First-principles data

Within WC, AlCNb₂ MAX phase (space group P6₃/mmc) (pressurized to 6 GPa) is found to have an average DOS within approximately ±0.2 eV of the Fermi level of 0.376 states/eV per atom.